formula & system & theory & result \\
\hline
gaseous Y(tBu)Cl2 & name: (tert-butyl)dichloroyttrium & ωB97X-D3(BJ) & Hirshfeld charge of the yttrium atom 0.76 e; Hirshfeld charge q(tBu) -0.10 e; Hirshfeld charge on each Cl atom -0.33 e \\
gaseous Y(SiH3)3⁻ & doublet, anion of: tris(silyl)yttrium & ωB97X-D3(BJ) & Hirshfeld charge of the yttrium atom 0.23 e; Hirshfeld charge on each silyl ligand -0.41 e; Hirshfeld spin population on the Y atom 0.88; Hirshfeld spin population on each silyl ligand 0.04 \\
gaseous YCl3(OH2) & name: aquatrichloroyttrium & ωB97X-D3(BJ) & Hirshfeld charge of the yttrium atom 0.69 e; least positive Hirshfeld partial charge among the chlorine atoms -0.32 e; highest Hirshfeld charge on any Cl atom -0.31 e; Hirshfeld charge on the aqua ligand 0.26 e \\
gaseous YCp⁺ & doublet, cation of: (cyclopentadienyl)yttrium & ωB97X-D3(BJ) & Hirshfeld charge of the yttrium atom 0.94 e; Hirshfeld charge on the Cp ligand 0.05 e; Hirshfeld spin population on the Y atom 0.89; Hirshfeld α − β electron population of the cyclopentadienyl ligand 0.11 \\
gaseous YF2 & name: yttrium difluoride & ωB97X-D3(BJ) & Hirshfeld charge of the yttrium atom 0.72 e; Hirshfeld charge on each F atom -0.36 e; Hirshfeld spin population on the Y atom 0.98; Hirshfeld spin population per F atom 0.01 \\
gaseous YOF & name: fluorooxoyttrium & ωB97X-D3(BJ) & Hirshfeld charge of the yttrium atom 1.04 e; Hirshfeld charge of the oxygen atom -0.64 e; Hirshfeld charge of the fluorine atom -0.41 e \\
gaseous YHEt2⁻ & doublet, rearranged, anion of: diethylhydridoyttrium & ωB97X-D3(BJ) & Hirshfeld charge of the yttrium atom 0.12 e; Hirshfeld spin population on the Y atom 0.91 \\
gaseous YH3⁺ & doublet, rearranged, cation of: yttrium trihydride & ωB97X-D3(BJ) & Hirshfeld charge of the yttrium atom 1.09 e; least positive Hirshfeld partial charge among the hydrogen atoms -0.20 e; highest Hirshfeld charge on any H atom 0.05 e; Hirshfeld spin population on the Y atom 0.88; lowest integrated spin density on a single H atom (Hirshfeld partitioning) 0.00; highest H Hirshfeld spin population 0.06 \\
gaseous Y(tBu)Cl2⁺ & doublet, cation of: (tert-butyl)dichloroyttrium & ωB97X-D3(BJ) & Hirshfeld charge of the yttrium atom 0.89 e; Hirshfeld charge q(tBu) 0.55 e; Hirshfeld charge on each Cl atom -0.22 e; Hirshfeld spin population on the Y atom 0.12; Hirshfeld spin population on the tert-butyl ligand 0.86; Hirshfeld spin population per Cl atom 0.00 \\
gaseous YCl2Br & name: bromodichloroyttrium & ωB97X-D3(BJ) & Hirshfeld charge of the yttrium atom 0.84 e; Hirshfeld charge on each Cl atom -0.29 e; Hirshfeld charge of the bromine atom -0.27 e \\
gaseous YBr⁺ & doublet, cation of: yttrium monobromide & ωB97X-D3(BJ) & Hirshfeld charge of the yttrium atom 1.09 e; Hirshfeld charge of the bromine atom -0.09 e; Hirshfeld spin population on the Y atom 0.98; Hirshfeld spin population on the Br atom 0.02 \\
gaseous Y(iPr-fmd)2⁺ & singlet, cation of: bis(N,N'-diisopropylformamidinato)yttrium & ωB97X-D3(BJ) & Hirshfeld charge of the yttrium atom 0.94 e; Hirshfeld charge on each N,N'-diisopropylformamidinato ligand 0.03 e \\